Computed values

According to r2SCAN+rVV10, NH3 on an initially clean (110) surface of RuO2 (coverage 0.85 per nm², intact) (remark: the slab's magnetism is unchecked; the slab's magnetism is probably much exaggerated) has a minimum N-Ru distance between adsorbate N and surface Ru of 2.14 angstrom, a shortest H···O hydrogen-bond distance (adsorbate N-H donor) of 2.28 angstrom and a largest N-H bond length change, adsorbed minus free molecule of 0.008 angstrom.
At the rev-vdW-DF2 level, NH2(ads) on Ru(10-15) shows a nearest surface Ru distance from adsorbate N of 2.10 angstrom and a nitrogen–hydrogen bond length in the adsorbate of 1.02 angstrom.
According to r2SCAN+rVV10, MeNH2 adsorbed on bare RuAl(110) (coverage 1.00 per nm², intact) has a minimum N-Ru distance between adsorbate N and surface Ru of 2.22 angstrom, a largest C-N bond length change, adsorbed minus free molecule of 0.014 angstrom, a largest C-H bond length change, adsorbed minus free molecule of -0.007 angstrom and a largest N-H bond length change, adsorbed minus free molecule of 0.003 angstrom.